Computed values

With revPBE+D4, we obtain for MgS2 in #166 (R-3m starting geometry) a lowest zone-center optical phonon frequency (negative if imaginary) of 169.8 cm-1. With PBE, we obtain for TiTaMoAl in #216 a lowest zone-center optical phonon frequency (negative if imaginary) of 156.8 cm-1. With PBEsol, we obtain for FeTeSe in #31 ([010] axis strained uniaxially by -0.75%) a lowest zone-center optical phonon frequency (negative if imaginary) of 123.7 cm-1. Calculations on VTiC2 in #123 with PET-MAD-S 1.6 (machine-learned potential) yield a lowest zone-center optical phonon frequency (negative if imaginary) of 233.9 cm-1. With WC, we obtain for CdHgSe2 in P-4m2 (+1% biaxial strain in the (001) plane) a lowest zone-center optical phonon frequency (negative if imaginary) of 25.89 cm-1. Calculations on AlTaO2Se2 in #65 with PET-OMat-S (machine-learned potential) yield a lowest zone-center optical phonon frequency (negative if imaginary) of -165.2 cm-1. Calculations on beta-MoGe2 in I4/mmm (+1% biaxial strain in the (001) plane, other dimensions held) with PBEsol yield a lowest zone-center optical phonon frequency (negative if imaginary) of 184.1 cm-1. With r²SCAN, we obtain for nickel orthotellurate (Ni3TeO6) in #146 (remark: not the ground state) a lowest zone-center optical phonon frequency (negative if imaginary) of 171.1 cm-1. With SevenNet-0 (machine-learned potential), we obtain for InGa3As4 in Amm2 (+3% biaxial strain in the (001) plane) a lowest zone-center optical phonon frequency (negative if imaginary) of 57.92 cm-1. With PBE, we obtain for βII-lithium orthovanadate ([010] axis strained uniaxially by -1.6%) a lowest zone-center optical phonon frequency (negative if imaginary) of 144.5 cm-1, an average electronic part of the relative permittivity of 3.190 and a n∞ (orientational average) of 1.786. With Stillinger-Weber (force field), we obtain for hexagonal cadmium telluride a lowest zone-center optical phonon frequency (negative if imaginary) of 53.40 cm-1. With SevenNet-l3i5 (machine-learned potential), we obtain for Y6AlGaN8 in #12 a lowest zone-center optical phonon frequency (negative if imaginary) of 49.42 cm-1. With PBE, we obtain for V2Ni in #225 (under 6 GPa pressure) a lowest zone-center optical phonon frequency (negative if imaginary) of 233.6 cm-1. Calculations on InBN2 in P-4m2 (+0.5% uniaxial strain along [110]) with PET-MAD-S 1.6 (machine-learned potential) yield a lowest zone-center optical phonon frequency (negative if imaginary) of 243.0 cm-1. With PBE, we obtain for AlGaN2 in #160 a lowest zone-center optical phonon frequency (negative if imaginary) of 177.6 cm-1. Calculations on SnPtS4 in #156 ((0001) biaxial strain, ε∥ = +1.6%, ε⊥ = 0) with PBE+D3(BJ) yield a lowest zone-center optical phonon frequency (negative if imaginary) of 26.97 cm-1. With PBEsol, we obtain for WMoN2 in Pmc21 a lowest zone-center optical phonon frequency (negative if imaginary) of 74.32 cm-1. Experiment gives SrTiO3 (Pm-3m) an electronic permittivity of 6.1 (from refractive index squared). Calculations on cubic strontium titanate in #221 with LDA yield a lowest zone-center optical phonon frequency (negative if imaginary) of 51.97 cm-1 and an average electronic part of the relative permittivity of 6.391. With MACE-MPA-0 (machine-learned potential), we obtain for MnPtSn in #131 a lowest zone-center optical phonon frequency (negative if imaginary) of 81.95 cm-1. With r²SCAN, we obtain for marcasite-type ruthenium diarsenide (under 16 GPa pressure) a lowest zone-center optical phonon frequency (negative if imaginary) of 141.4 cm-1. Calculations on La2ScAlO6 in #123 with PBEsol (remark: doubtful) yield a lowest zone-center optical phonon frequency (negative if imaginary) of -116.0 cm-1. In experiments on unstrained NaI (Fm-3m), the electronic permittivity is 2.96. In experiments on unstrained NaI (cubic, Fm-3m), the refractive index is 1.774 (at 589 nm). With PBEsol, we obtain for NaI in Fm-3m (+0.8% biaxial strain in the (110) plane) a lowest zone-center optical phonon frequency (negative if imaginary) of 110.8 cm-1, an average electronic part of the relative permittivity of 3.467 and a n∞ (orientational average) of 1.862. Calculations on RuO2 in P42/mnm (at 9 GPa) with PET-OMat-S (machine-learned potential) yield a lowest zone-center optical phonon frequency (negative if imaginary) of 196.7 cm-1. Calculations on L12 Ni3Ge in Pm-3m (at 6 GPa) with AM05 yield a lowest zone-center optical phonon frequency (negative if imaginary) of 219.2 cm-1. With PBEsol, we obtain for ferroelectric lithium tantalate (biaxially strained by +1.5% in the (0001) plane) a lowest zone-center optical phonon frequency (negative if imaginary) of 134.4 cm-1. Calculations on WMoS2Se2 in #187 (biaxially strained by +2.4% in the (0001) plane) with rev-vdW-DF2 yield a lowest zone-center optical phonon frequency (negative if imaginary) of 24.38 cm-1. With EAM (force field), we obtain for PtPdAu6 in #123 a lowest zone-center optical phonon frequency (negative if imaginary) of 58.53 cm-1. With PBEsol, we obtain for MgCdGa4O8 in F-43m a lowest zone-center optical phonon frequency (negative if imaginary) of 129.5 cm-1, an average electronic part of the relative permittivity of 4.093, a n∞ (orientational average) of 2.023 and a birefringence Δn (ne − no) of 0.000. In experiments on unstrained MgO (Fm-3m), the electronic permittivity is 2.95 (table mostly at 300 K) and the refractive index is 1.736 (visible spectrum). With PBE, we obtain for magnesium oxide (MgO) in #225 ([110] axis strained uniaxially by +1.5%) a lowest zone-center optical phonon frequency (negative if imaginary) of 349.4 cm-1, an average electronic part of the relative permittivity of 3.177 and a n∞ (orientational average) of 1.782. Calculations on MoCo2Al in P4/mmm with SevenNet-0 (machine-learned potential) yield a lowest zone-center optical phonon frequency (negative if imaginary) of 64.01 cm-1. With PBEsol, we obtain for a sheet of NbSSe a lowest zone-center optical phonon frequency (negative if imaginary) of 160.2 cm-1. Calculations on WMoS2Te2 in #187 (biaxially strained by +1.6% in the (0001) plane) with r2SCAN+rVV10 yield a lowest zone-center optical phonon frequency (negative if imaginary) of 27.75 cm-1.